Simulation summary

Q: What does ωB97M-V/C-PCM//B3LYP-D4 give for the HO2⁻(aq) oxidation of the Si–C bond of the SiC or SiCO cluster model Si(OH)2F–CH2SiH3 (stepwise oxidation mechanism, 3 additional explicit waters, etchant concentration 1 mol/L) (remark: this method missed its lab check)?
A: The free energy of the pre-reaction complex with respect to the isolated reactants at 25 °C is -22.9 kJ/mol, the ΔG of TS1 for Si-O bond formation at 25 °C with respect to the separate reactants is 7.9 kJ/mol, the relative Gibbs energy of the intermediate adduct (25 °C, separated reactants taken as zero) is -18.1 kJ/mol and the Gibbs free energy change from the separated reactants to the product complex at 25 °C is -328.3 kJ/mol.

Q: What does r2SCAN-D4/SMD//B3LYP-D4 give for the aqueous Hf(OH)3-OHf(OH)3 + HF reaction (Hf–O cleavage, HfO2 cluster model) (no additional explicit waters, 1 M etchant, path with the incoming group binding the metal first) (remark: this method missed its lab check; includes the metal's uptake of water; the metal may hold too few waters; forms with a further bridge, which can be much lower, were left out)?
A: The free energy of the pre-reaction complex with respect to the isolated reactants at 25 °C is -23.2 kJ/mol, the G(TS1) − G(separated reactants) for Hf–F bond formation with H transfer at 25 °C is -16.7 kJ/mol, the Gibbs free energy at 25 °C of intermediate Int1 (after the metal binds a new ligand other than water, before bond cleavage) referenced to the infinitely separated reactants is -88.3 kJ/mol, the relative Gibbs energy of TS2 (hydrogen transfer, 25 °C, separated reactants as zero) is -29.0 kJ/mol, the Gibbs free energy of the second intermediate (bond intact, new non-water ligand on the metal) relative to the separated reactants at 25 °C is -68.5 kJ/mol and the Gibbs free energy change from the separated reactants to the product complex at 25 °C is -28.2 kJ/mol.

Task: estimate the r2SCAN-D4/SMD//B3LYP-D4 result for HF-induced Si-H bond rupture in the SiH2(GeH3)-H cluster of SiGe, with H3O⁺, in water (3 extra explicit H2O, [preassociated etchant] = 1 M, direct route, no adduct) (remark: this method missed its lab check).
Answer: free energy of the pre-reaction complex with respect to the isolated reactants at 25 °C 30.4 kJ/mol, free energy change at 25 °C from the separate reactants to the transition state for Si-F bond making, Si-H bond breaking and 3 H transfers 86.5 kJ/mol and Gibbs free energy change from the separated reactants to the product complex at 25 °C -37.5 kJ/mol

Task: estimate the LC-ωPBE-D3(BJ)/SMD//B3LYP-D4 result for the cleavage of the Ta–O bond by aqueous F⁻ in the TaO(OH)2-OTaO(OH)2 cluster model of Ta2O5 (1 M etchant, 3 more waters treated explicitly, bond from the metal to the incoming group forms first) (remark: this method missed its lab check; includes the metal's uptake of water; the metal may hold too few waters; forms with a further bridge, which can be much lower, were left out).
Answer: free energy of the pre-reaction complex with respect to the isolated reactants at 25 °C -62.1 kJ/mol, ΔG of TS1 for Ta-F bond formation at 25 °C with respect to the separate reactants -52.7 kJ/mol, ΔG(INT) relative to isolated reactants (bond unbroken, new metal-bound group other than H₂O, T = 25 °C) -111.6 kJ/mol and relative free energy of TS2 at 25 °C (Ta-O cleavage, separated reactants taken as zero) -47.2 kJ/mol

Task: estimate the ωB97M-V/SMD//B3LYP-D4 result for the aqueous oxidation of the Si-Sb bond of Si(OH)3-SbH2 (a cluster model of antimony-doped silicon) by H2O2 (3 further explicit waters, etchant at 1 mol/L, multistep oxidation) (remark: this method missed its lab check).
Answer: free energy of the pre-reaction complex with respect to the isolated reactants at 25 °C 16.6 kJ/mol, relative Gibbs energy of the intermediate adduct (25 °C, separated reactants taken as zero) 74.6 kJ/mol, free energy of the second transition state (formation of the Sb-O bond, cleavage of the Si-Sb and O-O bonds and hydrogen transfer) with respect to the isolated reactants at 25 °C 102.0 kJ/mol and Gibbs free energy change from the separated reactants to the product complex at 25 °C -422.7 kJ/mol

Q: What does ωB97M-V/SMD//B3LYP-D4 give for the aqueous cleavage of the Si-N bond of the silicon oxynitride cluster model Si(OSiH3)2(NH2)-NHSiH3 by HF2⁻ with NH4⁺ (3 extra explicit H2O, [preassociated etchant] = 1 M, associative mechanism) (remark: this method missed its lab check)?
A: The free energy of the pre-reaction complex with respect to the isolated reactants at 25 °C is 27.7 kJ/mol, the ΔG of TS1 for Si-F bond formation at 25 °C with respect to the separate reactants is 28.9 kJ/mol, the G_rel of the 1st intermediate (adduct, T = 25 °C, referenced to separated reactants) is -25.0 kJ/mol, the Gibbs free energy change ΔG on going from the separated reactants to the second TS (Si–F bond formation) at 25 °C is 6.9 kJ/mol, the ΔG(separated reactants → adduct Int2) at 25 °C is -25.3 kJ/mol and the Gibbs energy ΔG of transition state 3 (hydrogen transfer step) with respect to infinitely separated reactants at 25 °C is -20.5 kJ/mol.

Q: What does PBE0-D3(BJ)/SMD//B3LYP-D4 give for Si-O bond breaking by HF2⁻(aq) in SiO2 modeled as a Si(OSiH3)(OH)2-OSiH3 cluster (explicit solvation by 2 further H2O, 1 mol dm⁻³ etchant, by an associative mechanism) (remark: this method missed its lab check)?
A: The free energy of the pre-reaction complex with respect to the isolated reactants at 25 °C is 8.3 kJ/mol, the ΔG of TS1 for Si-F bond formation at 25 °C with respect to the separate reactants is 51.9 kJ/mol, the G_rel of the 1st intermediate (adduct, T = 25 °C, referenced to separated reactants) is 35.7 kJ/mol, the ΔG(separated reactants → adduct Int2) at 25 °C is 40.2 kJ/mol, the relative Gibbs energy of TS3 (Si-O scission, 25 °C, separated reactants = 0) is 43.7 kJ/mol and the Gibbs free energy change from the separated reactants to the product complex at 25 °C is 10.3 kJ/mol.

Task: estimate the ωB97M-V/C-PCM//B3LYP-D4 result for the cleavage of the Hf–O bond by aqueous F⁻ in the Hf(OH)3-OHf(OH)3 cluster model of HfO2 (1 M etchant, 3 more waters treated explicitly, bond from the metal to the incoming group forms first) (remark: this method missed its lab check; includes the metal's uptake of water; the metal may hold too few waters; forms with a further bridge, which can be much lower, were left out).
Answer: free energy of the pre-reaction complex with respect to the isolated reactants at 25 °C -119.9 kJ/mol, ΔG of TS1 for Hf-F bond formation at 25 °C with respect to the separate reactants -110.7 kJ/mol, ΔG(INT) relative to isolated reactants (bond unbroken, new metal-bound group other than H₂O, T = 25 °C) -197.7 kJ/mol, relative free energy of TS2 at 25 °C (Hf-O cleavage, separated reactants taken as zero) -132.6 kJ/mol and Gibbs free energy change from the separated reactants to the product complex at 25 °C -138.1 kJ/mol

Q: What does ωB97M-V/C-PCM//B3LYP-D4 give for the aqueous In(OH)F(H2O)-OIn(OH)2(H2O) + HCl reaction (In–O cleavage, In2O3 cluster model) (1 M pre-complexed etchant, +3 explicit H2O, new metal-ligand bond forms first) (remark: this method missed its lab check; includes the metal's uptake of water; the metal may hold too few waters; forms with a further bridge, which can be much lower, were left out)?
A: The free energy of the pre-reaction complex with respect to the isolated reactants at 25 °C is -138.1 kJ/mol, the ΔG of TS1 for In-Cl bond formation at 25 °C with respect to the separate reactants is -119.7 kJ/mol, the ΔG(INT) relative to isolated reactants (bond unbroken, new metal-bound group other than H₂O, T = 25 °C) is -166.5 kJ/mol, the relative free energy of TS2 at 25 °C (In-O cleavage, separated reactants taken as zero) is -122.4 kJ/mol and the Gibbs free energy change from the separated reactants to the product complex at 25 °C is -142.3 kJ/mol.

Q: What does PBE0-D3(BJ)/SMD//B3LYP-D4 give for low-k OSG hydrolysis in water with NH3 assisting (cluster Si(OH)F2-CH3, Si-C bond broken) (explicit solvation by 3 further H2O, 1 mol dm⁻³ etchant, by an associative mechanism) (remark: this method missed its lab check)?
A: The free energy of the pre-reaction complex with respect to the isolated reactants at 25 °C is 3.1 kJ/mol, the G(TS1) − G(separated reactants) for Si–O bond formation with H transfer at 25 °C is 45.8 kJ/mol, the relative Gibbs energy of the intermediate adduct (25 °C, separated reactants taken as zero) is 8.5 kJ/mol, the free energy of the second transition state (Si–C bond breaking and hydrogen transfer) relative to the isolated reactants at 25 °C is 143.6 kJ/mol and the Gibbs free energy change from the separated reactants to the product complex at 25 °C is -79.0 kJ/mol.

Task: estimate the r2SCAN-D4/SMD//B3LYP-D4 result for Ta–N bond breaking by OH⁻(aq) in the TaO(OH)2-NHTaO(OH)2 cluster model of an oxidized Ta nitride surface (3 more waters included explicitly, 1 mol dm⁻³ etchant, proceeds by hydrolysis) (remark: this method missed its lab check; includes the metal's uptake of water; the metal may hold too few waters; forms with a further bridge, which can be much lower, were left out).
Answer: free energy of the pre-reaction complex with respect to the isolated reactants at 25 °C -166.2 kJ/mol, ΔG_TS relative to the free reactants for Ta–N bond scission at 25 °C -128.6 kJ/mol and Gibbs free energy change from the separated reactants to the product complex at 25 °C -207.7 kJ/mol

Q: What does r2SCAN-D4/SMD//B3LYP-D4 give for Si–N bond cleavage in SiF3-NHSi(NH2)3 (silicon nitride cluster model) via acid hydrolysis with aqueous H3O⁺ (explicit solvation by 3 further H2O, 1 mol dm⁻³ etchant, by an associative mechanism) (remark: this method missed its lab check)?
A: The free energy of the pre-reaction complex with respect to the isolated reactants at 25 °C is -12.4 kJ/mol, the ΔG of TS1 for Si-O bond formation at 25 °C with respect to the separate reactants is -4.2 kJ/mol, the G_rel of the 1st intermediate (adduct, T = 25 °C, referenced to separated reactants) is -31.7 kJ/mol, the ΔG(separated reactants → adduct Int2) at 25 °C is -43.4 kJ/mol, the Gibbs energy ΔG of transition state 3 (hydrogen transfer step) with respect to infinitely separated reactants at 25 °C is -21.5 kJ/mol and the ΔG(INT3, adduct) vs. separated reactants at 25 °C is -39.2 kJ/mol.

Task: estimate the PBE0-D3(BJ)/SMD//B3LYP-D4 result for H3O⁺-promoted acid hydrolysis of the Si-Br bond of the halogen-etched Si model cluster Si(SiH3)3-Br in water (no added explicit water, 1 mol L⁻¹ etchant, direct reaction path bypassing any adduct) (remark: this method missed its lab check; with so few waters the separated reactants lie too high, so the etchant seems too reactive).
Answer: free energy of the pre-reaction complex with respect to the isolated reactants at 25 °C 25.1 kJ/mol, transition-state free energy relative to infinitely separated reactants at 25 °C (Si–O bond forms as Si–Br bond breaks, with H transfer) 195.8 kJ/mol and Gibbs free energy change from the separated reactants to the product complex at 25 °C 79.1 kJ/mol

Q: What does ωB97M-V/SMD//B3LYP-D4 give for the Si–Si bond of the Si cluster SiHF2–SiH3 oxidized by aqueous H2O2 in the presence of F⁻ (3 additional explicit water molecules, 1 M preassociated etchant, stepwise oxidation) (remark: this method missed its lab check)?
A: The free energy of the pre-reaction complex with respect to the isolated reactants at 25 °C is 14.2 kJ/mol, the G_rel of the 1st intermediate (adduct, T = 25 °C, referenced to separated reactants) is 7.1 kJ/mol, the G(TS2, 3 H transfers) − G(separated reactants) at 25 °C is 33.0 kJ/mol, the ΔG(separated reactants → adduct Int2) at 25 °C is 3.7 kJ/mol, the Gibbs energy of the third transition state relative to the separated reactants (Si-O forms, Si-Si breaks, O-O breaks and 3 H transfers, 25 °C) is 40.7 kJ/mol and the Gibbs free energy change from the separated reactants to the product complex at 25 °C is -572.1 kJ/mol.

Task: estimate the ωB97M-V/SMD//B3LYP-D4 result for the aqueous cleavage of the Si-C bond of SiF3-CH=CH2 (a cluster model of a low-k film, as made or after a plasma) by water (3 additional explicit water molecules, pure water, associative mechanism) (remark: this method missed its lab check).
Answer: free energy of the pre-reaction complex with respect to the isolated reactants at 25 °C 27.0 kJ/mol, ΔG of TS1 for Si-O bond formation at 25 °C with respect to the separate reactants 30.8 kJ/mol, G_rel of the 1st intermediate (adduct, T = 25 °C, referenced to separated reactants) 21.3 kJ/mol, relative Gibbs energy of TS2 (hydrogen transfer, 25 °C, separated reactants as zero) 21.7 kJ/mol, ΔG(separated reactants → adduct Int2) at 25 °C 21.6 kJ/mol and Gibbs energy of the third transition state relative to the separated reactants (Si-O forms, Si-C breaks and 2 H transfers, 25 °C) 117.8 kJ/mol

Q: What does LC-ωPBE-D3(BJ)/SMD//B3LYP-D4 give for the oxidation of the Si–Ge bond in SiGe (modeled as a Si(OH)3-GeH3 cluster) by H2O2 together with F⁻ in aqueous solution (3 additional explicit water molecules, 1 M preassociated etchant, stepwise oxidation) (remark: this method missed its lab check)?
A: The free energy of the pre-reaction complex with respect to the isolated reactants at 25 °C is 3.3 kJ/mol, the ΔG of TS1 for Si-F bond formation at 25 °C with respect to the separate reactants is 30.9 kJ/mol, the G_rel of the 1st intermediate (adduct, T = 25 °C, referenced to separated reactants) is 23.5 kJ/mol, the relative free energy of TS2 at 25 °C (Si-Ge cleavage, separated reactants taken as zero) is 51.4 kJ/mol, the ΔG(IM2) relative to isolated reactants (bond cleaved, new group on central atom, T = 25 °C) is 22.1 kJ/mol and the Gibbs energy of the third transition state relative to the separated reactants (Ge-O forms, O-O breaks and H transfer, 25 °C) is 87.6 kJ/mol.

Task: estimate the r2SCAN-D4/SMD//B3LYP-D4 result for the aqueous cleavage of the Si-H bond of Si(SiH3)2(OH)-H (a cluster model of silicon) by HF2⁻ with NH4⁺ (3 further explicit waters, etchant at 1 mol/L, its parts already together, associative path) (remark: this method missed its lab check).
Answer: free energy of the pre-reaction complex with respect to the isolated reactants at 25 °C 18.9 kJ/mol, Gibbs activation energy ΔG‡ of TS1 measured from the separate reactants (2 H transfers with formation of the Si-F bond, 25 °C) 55.6 kJ/mol, relative Gibbs energy of the intermediate adduct (25 °C, separated reactants taken as zero) 41.0 kJ/mol, Gibbs free energy of TS2 (Si–H bond cleavage with H transfer) relative to the separated reactants at 25 °C 48.6 kJ/mol and Gibbs free energy change from the separated reactants to the product complex at 25 °C -67.2 kJ/mol

Q: What does PBE0-D3(BJ)/SMD//B3LYP-D4 give for OH⁻-mediated Si–N bond breaking in the SiF3-NHSiH3 cluster model of silicon nitride in water (explicit solvation by 6 further H2O, 1 mol dm⁻³ etchant, by an associative mechanism) (remark: this method missed its lab check)?
A: The free energy of the pre-reaction complex with respect to the isolated reactants at 25 °C is 7.0 kJ/mol, the G(TS1) − G(separated reactants) for Si–O bond formation with H transfer at 25 °C is 32.4 kJ/mol, the G_rel of the 1st intermediate (adduct, T = 25 °C, referenced to separated reactants) is -69.3 kJ/mol, the Gibbs free energy change ΔG on going from the separated reactants to the second TS (Si–O bond formation) at 25 °C is -12.2 kJ/mol, the ΔG(separated reactants → adduct Int2) at 25 °C is -18.5 kJ/mol and the Gibbs free energy of TS3 (2 H transfers) relative to the separated reactants at 25 °C is -10.6 kJ/mol.

Q: What does ωB97M-V/C-PCM//B3LYP-D4 give for Si4O6 cage with one Si(OH)-O corner and H on the rest + HF (aq), Si-O bond cleavage (model of SiO2) (explicit solvation by 3 further H2O, 1 mol dm⁻³ etchant, by an associative mechanism) (remark: this method missed its lab check)?
A: The free energy of the pre-reaction complex with respect to the isolated reactants at 25 °C is 26.2 kJ/mol.

Task: estimate the r2SCAN-D4/SMD//B3LYP-D4 result for the aqueous cleavage of the Si-N bond of Si(OPO(OH)2)(OH)2-NHSiH3 (a cluster model of nitride in phosphoric acid) by HO2⁻ (keeping its O-O bond) (explicit solvation by 3 further H2O, 1 mol dm⁻³ etchant, by an associative mechanism) (remark: this method missed its lab check).
Answer: free energy of the pre-reaction complex with respect to the isolated reactants at 25 °C -97.5 kJ/mol, Gibbs activation energy ΔG‡ of TS1 measured from the separate reactants (2 H transfers with formation of the Si-O bond, 25 °C) -52.5 kJ/mol, relative Gibbs energy of the intermediate adduct (25 °C, separated reactants taken as zero) -83.3 kJ/mol, relative free energy of TS2 at 25 °C (Si-N cleavage, separated reactants taken as zero) -67.5 kJ/mol and Gibbs free energy change from the separated reactants to the product complex at 25 °C -113.4 kJ/mol

Q: What does LC-ωPBE-D3(BJ)/SMD//B3LYP-D4 give for H3O⁺-mediated Hf–O bond hydrolysis in Hf(OH)3–OHf(OH)3 (HfO2 cluster model) in aqueous solution (2 more waters included explicitly, 1 mol dm⁻³ etchant, proceeds by hydrolysis) (remark: this method missed its lab check; includes the metal's uptake of water; the metal may hold too few waters; forms with a further bridge, which can be much lower, were left out)?
A: The free energy of the pre-reaction complex with respect to the isolated reactants at 25 °C is -109.7 kJ/mol, the ΔG_TS relative to the free reactants for Hf–O bond scission at 25 °C is -54.3 kJ/mol and the Gibbs free energy change from the separated reactants to the product complex at 25 °C is -67.8 kJ/mol.

Q: What does r2SCAN-D4/SMD//B3LYP-D4 give for oxidation by aqueous ClO⁻ of the Si–H bond in silicon modeled as a Si(SiH3)F2–H cluster (stepwise oxidation mechanism, 3 additional explicit waters, etchant concentration 1 mol/L) (remark: this method missed its lab check)?
A: The free energy of the pre-reaction complex with respect to the isolated reactants at 25 °C is 26.2 kJ/mol, the relative Gibbs energy of the intermediate adduct (25 °C, separated reactants taken as zero) is -21.9 kJ/mol, the ΔG of TS2 relative to the separated reactants (H–O formation, Si–H and O–Cl cleavage, 25 °C) is -7.1 kJ/mol and the Gibbs free energy change from the separated reactants to the product complex at 25 °C is -419.6 kJ/mol.

Task: estimate the PBE0-D3(BJ)/SMD//B3LYP-D4 result for the aqueous cleavage of the Si-O bond of Si(CH2NH2)(OH)2-OSiH3 (a cluster model of a low-k film or a silane's monolayer) by F⁻ (explicit solvation by 3 further H2O, 1 mol dm⁻³ etchant, by an associative mechanism) (remark: this method missed its lab check).
Answer: free energy of the pre-reaction complex with respect to the isolated reactants at 25 °C 6.2 kJ/mol, ΔG of TS1 for Si-F bond formation at 25 °C with respect to the separate reactants 36.8 kJ/mol, relative Gibbs energy of the intermediate adduct (25 °C, separated reactants taken as zero) 29.3 kJ/mol, relative free energy of TS2 at 25 °C (Si-O cleavage, separated reactants taken as zero) 56.6 kJ/mol and Gibbs free energy change from the separated reactants to the product complex at 25 °C 17.6 kJ/mol

Task: estimate the ωB97M-V/C-PCM//B3LYP-D4 result for the cleavage of the Ge–O bond by aqueous F⁻ in the Ge(OH)3-OGe(OH)3 cluster model of GeO2 (1 additional explicit water molecule(s), etchant 1 mol/L, associative pathway) (remark: this method missed its lab check; with so few waters the separated reactants lie too high, so the etchant seems too reactive).
Answer: free energy of the pre-reaction complex with respect to the isolated reactants at 25 °C -41.0 kJ/mol, ΔG of TS1 for Ge-F bond formation at 25 °C with respect to the separate reactants -34.5 kJ/mol, relative Gibbs energy of the intermediate adduct (25 °C, separated reactants taken as zero) -58.9 kJ/mol, relative free energy of TS2 at 25 °C (Ge-O cleavage, separated reactants taken as zero) 3.7 kJ/mol and Gibbs free energy change from the separated reactants to the product complex at 25 °C -47.2 kJ/mol